According to r²SCAN, Ge at the Sn position (GeSn) in SnAl4Pt3La2 (#115) (1 in 4) has an average DOS within approximately ±0.4 eV of the Fermi level of 0.550 states/eV per atom. At the r²SCAN level, LaAlGe (P-6m2) shows an average DOS within approximately ±0.4 eV of the Fermi level of 0.264 states/eV per atom. At the rev-vdW-DF2 level, WNbSe3Te (#156) shows an average DOS within approximately ±0.4 eV of the Fermi level of 0.499 states/eV per atom. At the HSE level, Hf at the La position (HfLa) in Ta2LaN4 (#63) (1 in 6) shows an average DOS within approximately ±0.4 eV of the Fermi level of 0.140 states/eV per atom.